DFT results

We ran PBEsol with the coupling to phonons on Hf3Si2 [P4/mbm, No. 127] and found that its linear specific heat coefficient is 11.49 mJ/(mol K²).
When ZrTi3N4 [Cmmm] is calculated with PBEsol with the coupling to phonons, the linear specific heat coefficient is 12.99 mJ/(mol K²).
We ran PBEsol with the coupling to phonons on Sc3MgN [Pm-3m] and found that its linear specific heat coefficient is 28.08 mJ/(mol K²).
We ran PBEsol with the coupling to phonons on HfScN2 [R-3m, No. 166] and found that its linear specific heat coefficient is 2.91 mJ/(mol K²).
When Rh7Nb [Fm-3m, No. 225] is calculated with PBEsol with the coupling to phonons, the linear specific heat coefficient is 26.27 mJ/(mol K²).
When Sc5SeS4 [R-3m, No. 166] is calculated with PBEsol with the coupling to phonons, the linear specific heat coefficient is 22.32 mJ/(mol K²).
We ran PBEsol with the coupling to phonons on Cd4BaGe2 [P4_2/mnm, No. 136] and found that its linear specific heat coefficient is 10.91 mJ/(mol K²).
We ran PBEsol with the coupling to phonons on Sc2SbO [Pmmn, No. 59] (remark: relaxed again into space group P4/nmm) and found that its linear specific heat coefficient is 4.93 mJ/(mol K²).